First-principles data

Task: estimate the r2SCAN+rVV10 result for PuSbTe in P4/nmm.
Answer: largest atomic moment 4.97 μB, magnetisation 0.00 T, size of the spin polarisation at Fermi level 0.0 % and lead of parallel spins over the best other order -17 meV per magnetic atom

Task: estimate the r2SCAN result for C14 VBe2 in P63/mmc.
Answer: bulk modulus 155 GPa

Q: What does r2SCAN give for La3Rh10Ge5 in P-62m (no spin)?
A: The volume is 17.5 Å³/atom.

Task: estimate the PBE result for K4PdSn4 in P42/nmc.
Answer: density 3.66 g/cm³, energy above competing phases 21 meV/atom and cohesive energy 2.51 eV/atom